compound	system	method	remark	negative of the energy of occupied level 9 relative to vacuum, counted from the highest, degenerate levels grouped [eV]	negative of the energy of occupied level 10 relative to vacuum, counted from the highest, degenerate levels grouped [eV]	negative of the energy of occupied level 11 relative to vacuum, counted from the highest, degenerate levels grouped [eV]
gaseous SiHFClBr	name: bromochlorofluorosilane	G0W0@ωB97X-D3(BJ)//ωB97X-D3(BJ)	not checked against measurements	24.8	26.2	38.0